When TbPt2Ge2 (P4/nmm) is calculated with r²SCAN, the first (lowest) plasmon energy is 16.02 eV.

We ran r²SCAN on CaBe2Ge2-type SrPt2As2 and found that its first (lowest) plasmon energy is 14.99 eV.

We ran r²SCAN on Hf6SnBi (Pm-3) and found that its first (lowest) plasmon energy is 16.38 eV.

When Ta4C3N (Pm-3m) is calculated with r²SCAN, the first (lowest) plasmon energy is 20.94 eV.

When RuRhAl2 (Fm-3m) is calculated with r²SCAN, the first (lowest) plasmon energy is 19.90 eV.

We ran r²SCAN on ruthenium monosilicide (RuSi) (P2_1/c) and found that its first (lowest) plasmon energy is 22.77 eV and its width of the hyperbolic frequency range is 0.00 eV.

We ran r²SCAN on Ta2WB2 (P4/mbm) and found that its first (lowest) plasmon energy is 22.96 eV and its width of the hyperbolic frequency range is 0.00 eV.

We ran r²SCAN on ScRuPdAl (F-43m) and found that its first (lowest) plasmon energy is 14.12 eV.